{"formula": "Pt₆SnTi", "sg": "#123", "xc": "r2SCAN meta-GGA", "bulk modulus [GPa]": 234}
{"formula": "Hf9W4Co", "sg": "P63/mmc", "xc": "r2SCAN meta-GGA", "bulk modulus [GPa]": 154}
{"formula": "Co₃NiSi₄", "sg": "#146", "xc": "r2SCAN meta-GGA", "bulk modulus [GPa]": 238}
{"formula": "RhSc₃Te₂Zr₃", "sg": "#189", "xc": "r2SCAN meta-GGA", "bulk modulus [GPa]": 96}